SrRh2P2 (P3221) by LDA -> calculated minimum direct band gap 0.340 eV
GaAlN2 (Cm), +2.25% strain applied along the [100] axis by GGA-PBEsol -> calculated minimum direct band gap 2.756 eV
Ga3PAs2 (I-4m2) by MS1 -> calculated minimum direct band gap 1.172 eV
Hf2SnSiO8 (Cmm2), lattice fixed to that of Hf2SnTiO8 by revPBE0 -> calculated minimum direct band gap 4.929 eV